Simulation summary

r²SCAN predicts that Li substituting for Pt (next to 10 Pt and 2 V) in VPt8 in I4/mmm (1 in 24) (remark: doubtful: it includes the strain energy of another functional's geometry) has a substitution energy of -1.46 eV.
PET-OMAD-S (machine-learned potential) predicts that monoclinic Ga2AlInAs2Sb2 in C2/m has a bulk modulus of 47 GPa.
PBEsol predicts that a (10-10) slab of hexagonal Ta2Mn3Si in P6_3/mmc (4.2-Å-thick slab) has a density of states within about 0.2 eV of the Fermi level of 1.272 states/eV per atom, a spin polarisation near the Fermi level of -17.00 % and a largest spin moment on one atom of 2.853 μB.
MACE-MPA-0 (machine-learned potential) gives monoclinic Rb4Na2BiAs in C2/m a volume of 42.0 Å³ per atom.
r2SCAN+rVV10 predicts that CsPbAs in R3m has a volume of 37.0 Å³ per atom.
r²SCAN gives the neutral O_{i} defect in rhombohedral RuNi3Si4 in R3 (32-atom simulation cell) a largest shift of a host atom of 0.453 Å.
LDA predicts that a (100) slab of stannite CuZn2InS4 (13.6-Å-thick slab) (remark: doubtful: it includes the strain energy of another functional's geometry) has a surface energy of 1.21 J/m².
r²SCAN predicts that Fe2PtB2 in P4/mbm has an energy of formation of -0.15 eV per atom.
r2SCAN+D3(BJ) gives an isolated sheet of rhombohedral platinum(IV) sulfide in R-3m (1-layer-thick film) an electron affinity of 4.58 eV.
HISS predicts that a (10-10) slab of rhombohedral Ti3Rh4Au in R-3m (6.3-Å-thick slab) has a density of states within about 0.2 eV of the Fermi level of 0.429 states/eV per atom.
HISS gives a (100) slab of tetragonal Ti4N3 in I4/mmm (8.4-Å-thick slab) a calculated band gap of 0.00 eV.
SevenNet-0 (machine-learned potential) gives Y3Ir2In4 in P-6 an energy of formation of -0.66 eV per atom.
HSE03 gives a (110) slab of tetragonal YHf4Ru5 in P4/mmm (6.9-Å-thick slab) a work function of 4.26 eV.
r²SCAN predicts that tetragonal EuRh2Ge2 in I4/mmm has a volume of 18.3 Å³ per atom.
HSE06 gives a (100) slab of tetragonal Y2ScAu2 in P4/mbm (11.9-Å-thick slab) a density of states within about 0.2 eV of the Fermi level of 0.689 states/eV per atom.
HISS gives a (110) slab of tetragonal ordered Hf0.6Zr0.4C in I4/mmm (6.9-Å-thick slab) a calculated band gap of 0.00 eV.
PET-MAD-S 1.6 (machine-learned potential) predicts that Al substituting for Zn in La2Rh3Zn in R-3m (1 in 4) has a substitution energy of -0.93 eV.
HSE06 gives the Lu_{Pt} defect (site 2 of 3) in tetragonal Pt3Al in P4/mbm (substitution level 1/24) a substitution energy of -1.91 eV.
r²SCAN gives Pb substituting for Mg in Mg2C3 in Pnnm (1 in 16) a lattice constant a of 5.304 Å, a lattice constant b of 6.447 Å, a lattice constant c of 3.796 Å, a mean distance from the doped site to its 5 nearest neighbours of 2.594 Å and a change in volume per atom of 3.629 %.
SevenNet-l3i5 (machine-learned potential) predicts that a (001) slab of tetragonal Mg4VO5 in I4/m (6.4-Å-thick slab) (remark: not the ground state) has a surface energy of 0.84 J/m².
WC predicts that Zn substituting for Al (next to 3 As and 1 P) in Al2BPAs2 in P3m1 (1 in 8) (remark: doubtful: it includes the strain energy of another functional's geometry) has a substitution energy of 0.74 eV.
PBEsol predicts that a (0001) slab of trigonal CsNa2Bi in P-3m1 (11.4-Å-thick slab) has a surface energy of 0.05 J/m².
HSE06 predicts that tetragonal Fe2Co3Pt5 in P4/mmm has a density of states within about 0.4 eV of the Fermi level of 0.389 states/eV per atom, a spin polarisation near the Fermi level of -44.74 % and a largest spin moment on one atom of 3.543 μB.
rVV10 gives the neutral Va_{Te} defect (site 3 of 4) in trigonal NbW3Se4Te4 in P3m1 (36-atom simulation cell) a density of states within about 0.4 eV of the Fermi level of 0.221 states/eV per atom.